Calculated properties

With r²SCAN, we obtain for HfZrZnN [C2/m] an average distance from Hf to its 3 nearest neighbors of 2.202 Å and an average distance from Zr to its 3 nearest neighbors of 2.326 Å.